Simulation summary

1. NV⁻ in 3C-SiC at (+1.5, −0.5, 0)% strain, 2.75% ¹³C and 1% ²⁹Si: PBE (216 sites) and PyCCE number of nuclear spins usable as memories per center 0.466, T2* 1.30 µs, spin coherence time T2 1.43 ms
2. NV⁻ in diamond at (−2, 0, 0)% strain, 3.5% ¹³C: r2SCAN hyperfine tensors number of nuclear spins usable as memories per center 1.37